Calculated properties

| formula | space group | case | functional | remark | substitutional energy [eV] |
|---|---|---|---|---|---|
| ordered Zr0.25Ti0.75O2 | C222, No. 21 | In_{Ti} (site 1 of 2), 1 in every 9 substituted | GGA-PBEsol | - | 6.86 |
| MoPdS6Ti | Cm, No. 8 | Se_{S} (site 4 of 6), 1 in every 18 substituted | r²SCAN+D3(BJ)+SOC | doubtful: it includes the strain energy of another functional's geometry | 0.27 |
| Ge3Si13 | Cm | P substituting for Si (site 6 of 13), 1 in 26 | GGA-PBE | - | 0.23 |
| As2NaSn2 | R-3m, No. 166 | Si_{As}, 1 in every 14 substituted | GGA-PBEsol | doubtful: it includes the strain energy of another functional's geometry | 1.35 |
| Mo | Im-3m | W substituting for Mo, 1 in 32 | GGA-PBE | doubtful | -0.01 |
| HfO4Si | Cmmm, No. 65 | Sb_{Si}, 1 in every 4 substituted | GGA-PBEsol | doubtful | 3.94 |
| GeSiTiV | Pm, No. 6 | Zn_{Ge}, at a (010) biaxial strain of -0.8% (ordered structure's axes), site fraction 1/6 | PET-OMAD-S (machine-learned potential) | - | 0.27 |
| Al2LaO6Y | R32, No. 155 | Cd_{Al}, 1 in every 8 substituted | GGA-PBEsol | - | 8.23 |